Simulation summary

The ligand transfer F* + GeCl4 → Cl* + GeFCl3, which hands Cl to the added Al atom (originally bonded to 5 F) on α-AlF3(01-12) with one added AlF3 unit (1.92 nm² cell) was studied in r²SCAN+rVV10 (remark: the product has a lower form), where its change in zero-point energy from the separated reactants to the separated products equals -0.01 eV. The ligand transfer F* + SiCl2(CH3)2 → Cl* + SiFCl(CH3)2, which hands Cl to the added Zn atom (originally bonded to 5 F) on ZnF₂(110) with one added ZnF₂ unit (1.65 nm² cell) was studied in r²SCAN+rVV10 (remark: the product has a lower form), where its change in zero-point energy from the separated reactants to the separated products equals 0.00 eV. The etch step F2(g) → F (on a further Ge) + F (on the site's own Ge), with none of the surface's bonds parted, though Si-Ge is stretched to 2.9 Å (the first reaction of F2 near the Ge-Si dimer bond of (*Ge)2(*SiF)GeF) on Si0.5Ge0.5(100)-(2×1), with one F on each dimer atom (1.22 nm² cell) was studied in r²SCAN+rVV10 (remark: a structure isn't fully relaxed; its electronic state is in doubt; one random arrangement of the alloy), where its zero-point energy correction to the reaction energy, from separated reactants to product equals 0.03 eV. Within r²SCAN+rVV10, the reaction O-In(NMe2)2* + H2O → O-In(NMe2)(OH)* + HNMe2 (co-reactant's ligand exchange; following O-H* + In(NMe2)3 → O-In(NMe2)2* + HNMe2; the grafted In is bonded to one O and two OH of the surface) on hydroxyl-covered β-Ga₂O₃(010) surface bearing 5.8 terminal and 5.8 bridging OH groups nm⁻² (1.37 nm² cell) (remark: other bonds change too) is found to have a zero-point correction to ΔE_rxn, from the separated reactants to the separated products of 0.13 eV. Within r²SCAN+rVV10, the etch step (*Si)(*SiH)SiBr2 + Br(g) → (*SiH)SiBr3 + *Si• (Br• breaking the Si-Si back bond; once the site has reacted with 1 HBr) on Si(110) covered by 1 ML H (one per top Si atom) (1.25 nm² cell) (remark: without the halogen atom's spin-orbit coupling) is found to have a zero-point energy correction to the reaction energy, from separated reactants to product of 0.03 eV. Within r²SCAN+rVV10, the reaction Sc-O + HF → Sc-F + H-O of one molecule with one Sc-O bond in non-crystalline Sc₂O₃ (at one 2.06 Å bond picked for a low transition state, with the attacked Sc bonded to 6 O, and the leaving O to 4 Sc at angles of 98°, 103° and 145° to the bond) (remark: a learned potential made the glass; other bonds change too; the molecule falls apart with no barrier; the attacked bond doesn't fully break) is found to have a ΔZPE of reaction (vs. free molecule + bare glass) of 0.09 eV. Within r²SCAN+rVV10, the ligand transfer F* + Al(CH3)3 → CH3* + AlF(CH3)2, which hands CH3 to a top Hf atom (originally bonded to 5 F and 3 O; already with 2 CH3 in place of as many F) on fluorinated monoclinic HfO₂(1̄11) surface at a F coverage of 18.3 nm⁻² (1.31 nm² cell) (remark: a surface atom is also pulled from its site; the starting surface has a lower form; the surface is metastable, as it has a lower form) is found to have a change in zero-point energy from the separated reactants to the separated products of -0.01 eV. The reaction CH3* + H* → CH4(g) (recombinative desorption) at the two atoms of one dimer (C-CH3 and C-H) on otherwise H-terminated diamond(001)-(2×1) surface (1.01 nm² cell) was studied in r²SCAN+rVV10, where its zero-point correction to ΔE_rxn, to the separated products equals -0.18 eV. The etch step *InF + HF(g) → *InF-F + H (on 1 As) (HF splitting its H-F bond; once the site has reacted with 1 HF) on pristine In₀.₅Ga₀.₅As(110) (1.46 nm² cell) was studied in r²SCAN+rVV10 (remark: other bonds change too; the alloy is an ordered stand-in; the product isn't quite the equation's), where its ZPE correction to the reaction energy (separated reactants → product) equals -0.01 eV. The etch step (*C)Si(OH)3 + H2O(g) → *CH + Si(OH)4(g) (H2O breaking the last Si-C back bond; once the site has reacted with 2 H2O) on 4H-SiC(0001) with a single hydrogen atom chemisorbed on each first-layer Si atom (0.98 nm² cell) was studied in r²SCAN+rVV10 (remark: may include the relief of strain in an etched pit; on the hexagonally stacked one of this polytype's two terraces), where its change in zero-point energy from isolated reactants to isolated products equals 0.05 eV.